formula & space group & theory & result \\
\hline
AgSe$_{7}$SnY$_{3}$ & P6$_{3}$, no. 173 & r2SCAN & V$_{zz}$(Ag) 12.1 ×10²¹ V/m²; Ag quadrupolar asymmetry parameter η$_{Q}$ 0.00; V$_{zz}$(Y) -4.51 ×10²¹ V/m²; Y quadrupolar asymmetry parameter η$_{Q}$ 0.29; V$_{zz}$(Sn) -2.58 ×10²¹ V/m²; Sn quadrupolar asymmetry parameter η$_{Q}$ 0.00 \\
AlRu$_{5}$Ti$_{4}$ & P4/mmm, no. 123 & r2SCAN & ratio of absorption cross-section to particle volume for a small sphere suspended in water at wavelengths of 400 to 700 nm 6.5 μm²/μm³; ratio of absorption cross-section to particle volume for a small sphere suspended in water at wavelengths of 700 to 1350 nm 2.6 μm²/μm³ \\
InPtY$_{2}$ & P4/mmm, no. 123 & r2SCAN & N_4d(E$_{F}$) of Y in states/(eV·Y atom) 0.57; N_5d(E$_{F}$) of Pt in states/(eV·Pt atom) 0.24; N_5s(E$_{F}$) of In in states/(eV·In atom) 0.042; N_5p(E$_{F}$) of In in states/(eV·In atom) 0.41 \\
ordered Ta$_{0.5}$Nb$_{0.5}$Se$_{2}$ & P-6m2, no. 187 & r2SCAN+rVV10 & lightness in the CIE L*a*b* color space 63; CIELAB red-green coordinate a* -1; CIELAB b* -5; colour coordinate C* (CIELAB) 5 \\
Al$_{6}$IrSi$_{2}$ & P-62m, no. 189 & r2SCAN & V$_{zz}$(Si) 1.58 ×10²¹ V/m²; Si quadrupolar asymmetry parameter η$_{Q}$ 0.00 \\
Mg$_{9}$Pd$_{3}$Y & C2/m, no. 12 & r2SCAN & ratio of absorption cross-section to particle volume for a small sphere suspended in water at wavelengths of 400 to 700 nm 27 μm²/μm³; ratio of absorption cross-section to particle volume for a small sphere suspended in water at wavelengths of 700 to 1350 nm 3.1 μm²/μm³ \\
In$_{2}$NiY & Cmcm, no. 63 & r2SCAN & N_4d(E$_{F}$) of Y in states/(eV·Y atom) 0.67; N_3d(E$_{F}$) of Ni in states/(eV·Ni atom) 0.31; N_5s(E$_{F}$) of In in states/(eV·In atom) 0.024; N_5p(E$_{F}$) of In in states/(eV·In atom) 0.26 \\
Ba$_{2}$O$_{4}$Pd & I4/mmm, no. 139 & r2SCAN & Ba 5p PDOS per atom integrated over occupied states 5.9; centroid of the occupied Ba 5p PDOS (E$_{F}$ = 0) -10.77 eV; Pd 4d PDOS per atom integrated over occupied states 7.9; centroid of the occupied Pd 4d PDOS (E$_{F}$ = 0) -3.69 eV; O 2p PDOS per atom integrated over occupied states 5.1; centroid of the occupied O 2p PDOS (E$_{F}$ = 0) -2.01 eV \\